Computed values

| compound | system | method | remark | result |
|---|---|---|---|---|
| clean Si-Co-Si trilayer-terminated CoSi2(111) | surface Co atom (bonded to 7 Si, and to N of the adsorbate; 0.2 Å below the adsorbate-free surface's top heavy atom) beside intact adsorbed N2, surface coverage 0.91 nm⁻² | r2SCAN ΔSCF on r2SCAN+rVV10 geometries | its lab check passed, but had no case like this | ΔEB(Co 2p3/2) relative to the substrate line 0.11 eV; initial-state component of the Co 2p3/2 binding energy shift with respect to the substrate line 0.30 eV; final-state term of ΔEB(Co 2p3/2) relative to the substrate peak -0.19 eV |
| bare Co(0001) | surface Co atom (bonded to 9 Co, and to Cl and Mo of the adsorbate; 0.2 Å above the adsorbate-free surface's top heavy atom) beside reacted MoOCl4 (split into Cl2MoO (on Co) and 2 × Cl (on Co)), coverage 1.19 per nm² | PBEsol ΔSCF on r2SCAN+rVV10 geometries | its lab check passed, but had no case like this; other products may be lower; about the mean of a spin-split line | ΔEB(Co 2p3/2) relative to the substrate line -0.14 eV |